Task: estimate the MS1 result for ordered CdS0.4Te0.6 [Imm2].
Answer: hole mass (harmonic mean over directions) 0.412 m_e

Q: What does HSE06 give for MgZrIrCo [F-43m]?
A: The Poisson's ratio (Hill average) is 0.249, the longitudinal speed of sound in a polycrystal is 5.580 km/s, the transverse speed of sound in a polycrystal is 3.225 km/s and the elastic Debye temperature is 428.9 K.

Q: What does SOGGA give for ScRh3B2 [P6/mmm]?
A: The formation energy is -0.70 eV per atom.

Task: estimate the HSE06 result for InAuNiSn [P3m1] (-0.75% biaxial strain in the (11-20) plane).
Answer: volume 19.4 Å³ per atom

Q: What does PET-OMat-S+D3(BJ) (machine-learned potential) give for In4PAsSb2 [Pmm2] (remark: without LO-TO splitting)?
A: The highest zone-center phonon frequency is 278 cm⁻¹.

Task: estimate the SevenNet-0 (machine-learned potential) result for In3N2P [P3m1].
Answer: lowest optical phonon at the zone centre (negative if imaginary) 17.42 cm⁻¹

Task: estimate the HSE06 result for Hf2IrAl3 [R-3m].
Answer: density of states within about 0.2 eV of the Fermi level 0.416 states/eV per atom

Q: What does HISS give for AgCuCdSnSeS3 [P1] (+3% biaxial strain in the (010) plane, other dimensions held)?
A: The calculated band gap is 1.61 eV.